{"formula": "Mg7Si2O8(OH)6", "sg": "P63", "xc": "r2SCAN", "pressure coefficient of the band gap dE_g/dP [meV/GPa]": 89.2, "theoretical volumetric deformation potential of the energy gap [eV]": -9.37, "theoretical change in the smallest direct energy gap per unit volumetric strain [eV]": -10.0, "B [GPa]": 105}
{"formula": "MgSeO4", "sg": "Cmcm", "xc": "r2SCAN", "pressure coefficient of the band gap dE_g/dP [meV/GPa]": 24.7, "theoretical volumetric deformation potential of the energy gap [eV]": -1.56, "B [GPa]": 63.2}